Simulation summary

We ran DFT-r2SCAN on TiTa2WP4 (Pmm2) and found that its volume is 15.3 Å3/atom.
We ran DD-r²SCANH with spin-orbit coupling on Mg2TaN3 (P2_1/c) and found that its smallest vertical gap relative to the band gap E_g, both from DD-r2SCANH is 0.00 eV.
When ScHf3C4 (R-3m) is calculated with DFT-r2SCAN, the magnetic moment per atom is 0.00 μ_B/atom.
When Mo3Sb (Pm-3n) is calculated with DFT-r2SCAN, the enthalpy of formation is 0.10 eV per atom.
When Rb2PtTeO5 (Cmcm) is calculated with DFT-r2SCAN, the weighted surface energy of the Wulff shape is 0.48 J m⁻², the largest {hkl} Wulff area fraction is 43 %, the ECS flatness is 1.26, the Wulff shape sphericity Ψ is 0.80 and the E_f of a 5 nm nanoparticle is -1.220 eV per atom.
We ran an optimally tuned hybrid with spin-orbit coupling on bismuthinite (Bi2S3) and found that its calculated E_gap is 1.42 eV. Experiment gives it a band gap of 1.3 eV (orthorhombic).
When NaSrBiO3 (P2_1/c) is calculated with r²SCAN+rVV10, the magnetic moment per atom is 0.00 μ_B/atom.
When CaAgAsO4 (Pnma) is calculated with DFT-HSE06, the calculated E_g^dir is 3.49 eV, the calculated band gap in the presence of spin-orbit coupling is 3.42 eV, the ρ_calc is 4.55 g/cm³ and the decomposition energy ΔE_d (compound minus competing phases) is -17 meV/atom.